Computed values

Compound  Case  Method  Relaxation of the top interlayer spacing (negative if it contracts) [%]
C49 TiSi₂(110)-Si surface, clean and flat  slab cut with (Si) as the second layer, 0.40 Å beneath the top one, primitive surface mesh  r²SCAN  -22.4